Computed values

EuIr2Si2 (#139) / r2SCAN / shear modulus 106 GPa / Young's modulus 255 GPa
CuNbS2 (#187) / r2SCAN / shear modulus 37 GPa / Young's modulus 100 GPa
As3PbRh4 (#44) / r2SCAN / shear modulus 58 GPa / Young's modulus 155 GPa
MnO5S (#62) / r2SCAN+U / shear modulus 62.2 GPa / Young's modulus 153 GPa